r²SCAN+rVV10 run on wurtzite Al0.86Sc0.14N(0001) film sandwiched between Nb-terminated NbN(111) electrodes under short-circuit conditions, thickness: 8 cation planes, alloy ordering: zigzag chains of the minority cation, electrodes: B1 NbN strained to the film, model: abrupt, single-domain, interface: the one P points to (remark: not checked against measurements) finished: number of contacts per unit area between film N and electrode Nb atoms = 1.6 per nm², minimum N(film)–Nb(electrode) interatomic distance d_min = 2.40 Å, average N–Nb contact length (N in the film, Nb in the electrode) = 2.40 Å, number of contacts per unit area between film Al and electrode Nb atoms = 18.1 per nm², minimum Al(film)–Nb(electrode) interatomic distance d_min = 2.78 Å, average Al–Nb contact length (Al in the film, Nb in the electrode) = 2.99 Å